Computed values

When Pt2Au7 in P-62m is calculated with DFT (r2SCAN), the colour CIELAB (L*) is 82, the colour CIELAB (a*) is 0.00, the colour CIELAB (b*) is 6 and the colour CIELAB (C*) is 6.